First-principles data

Within rev-vdW-DF2, 3R-TaS2 (R3m) is found to have a DOS near E_F (about ±0.4 eV) of 0.637 states/eV per atom.

Within MGGAC, trigonal HfNiCuAl (P-3m1) is found to have a DOS near E_F (about ±0.4 eV) of 0.432 states/eV per atom.

Within DFT-r2SCAN, tetragonal TiTaCu (P4/nmm) is found to have a DOS near E_F (about ±0.4 eV) of 0.883 states/eV per atom.

Within DFT-PBEsol, trigonal ScInAl2Sb4 (P3m1) (2 + 2 superlattice) is found to have a DOS near E_F (about ±0.4 eV) of 0.365 states/eV per atom.

CoNiPdInSb (Pmm2) (1 + 1 superlattice) was studied in DFT-PBEsol, where its DOS near E_F (about ±0.4 eV) equals 0.767 states/eV per atom, its degree of spin polarisation around E_F equals -6.71 % and its maximum spin magnetic moment on a single atom equals 0.288 μB.

Within DFT-HSE06, tetragonal Sr2Pt6BC (P4mm) (1 + 1 superlattice) is found to have a DOS near E_F (about ±0.4 eV) of 0.215 states/eV per atom.

Within DFT-PBEsol, orthorhombic MgZrCo2Ni2 (Imm2) (1 + 1 superlattice) is found to have a DOS near E_F (about ±0.4 eV) of 0.987 states/eV per atom, a degree of spin polarisation around E_F of -28.29 %, a maximum spin magnetic moment on a single atom of 0.727 μB, a magnetocrystalline anisotropy energy (positive for an easy axis) of 0.015 meV/atom, a magnetocrystalline anisotropy energy density (positive for an easy axis) of 0.191 MJ/m³ and an orbital magnetic moment of the most magnetic element of 0.050 μB.

hexagonal NbS (P-6m2) was studied in DFT-PBEsol, where its DOS near E_F (about ±0.4 eV) equals 0.579 states/eV per atom.